According to r2SCAN+rVV10, ScLiCs2As2 (space group No. 115) has a density of 4.32 g/cm³, an energy above competing phases of 10 meV/atom and a cohesive energy of 3.24 eV/atom.

According to r2SCAN+rVV10, the (112) face of MgCs3I5 (space group No. 140) has a surface energy of 0.22 J/m².

At the r²SCAN level, MnNiO2 (space group No. 166) shows a net magnetic moment of 0.00 μB per atom.

According to r²SCAN, Ni5Sn (space group C2/m) (remark: the magnetic order is undecided) has a net magnetic moment of 0.29 μB per atom.